Simulation summary

## Sc2TiN2 (Immm)
PET-OMat-S (machine-learned potential) results
formation energy per atom: -1.51 eV atom⁻¹